Simulation summary

compound & case & functional & remark & vertical electron affinity [eV] & anion vertical detachment energy [eV] \\
\hline
gaseous V(NtBu)I3 & name: (tert-butylimido)triiodovanadium & r2SCAN-D4//ωB97X-D3(BJ) & not checked against measurements; the double hybrid and the other functionals disagree; probably a little low, as the bonds to iodine come out too short & 2.22 & 2.89 \\
gaseous CuF(hfac) & name: fluoro(hexafluoroacetylacetonato)copper & ωB97M-V//ωB97X-D3(BJ) & not checked against measurements; the double hybrid and the other functionals disagree & 2.52 & 4.02 \\